First-principles data

Task: estimate the DFT-HSE06 result for barium hexafluorostannate (space group R-3, No. 148).
Answer: computed energy band gap 7.57 eV

Task: estimate the r2SCAN+rVV10 result for Nb<sub>3</sub>TiS<sub>6</sub> (space group P6<sub>3</sub>/mcm, No. 193).
Answer: computed energy band gap 0.00 eV

Q: What does DFT-HSE06 give for rhombohedral TaScCa2O6 (space group R3)?
A: The computed energy band gap is 5.73 eV.

Q: What does DFT-HSE06 give for Cu<sub>2</sub>Rb<sub>2</sub>TeS (space group Pmmn, No. 59)?
A: The computed energy band gap is 2.55 eV.

Task: estimate the DFT-r2SCAN result for ThPa2C2O3 (space group R3m).
Answer: computed energy band gap 1.26 eV

Q: What does DFT-r2SCAN give for TiNb3Al8 (space group I4/mmm)?
A: The computed energy band gap is 0.00 eV.

Task: estimate the DFT-HSE06 result for Sc<sub>5</sub>La<sub>3</sub>O<sub>12</sub> (space group Pm, No. 6).
Answer: computed energy band gap 5.81 eV

Q: What does r2SCAN+rVV10 give for ordered WSe<sub>0.5</sub>S<sub>1.5</sub> (space group P-6m2, No. 187)?
A: The computed energy band gap is 1.06 eV.